Calculated properties

Formula & Functional & Remark & Transition-state Ti–C bond length for the bond being broken [Å] & ν_imag of the transition state (magnitude, slab frozen) [cm^-1] & net Bader charge of the adsorbate at the transition state [e] & Zero-point vibrational energy correction to the forward reaction barrier [eV] \\
\hline
reaction Ti(CH3)(Cp)* → Ti(Cp)* + CH3* on Al-terminated Al3Ti(110) & rev-vdW-DF2 & - & 3.34 & 90 & -0.14 & 0.01 \\
the reaction TiCpCl2* → TiCl2* + (Cp)* on Si-terminated C49-TiSi2(021) (axes a < c < b) & rev-vdW-DF2 & a much lower path may exist; DFT didn't follow the whole path & 3.21 & 16 & -0.35 & -0.07 \\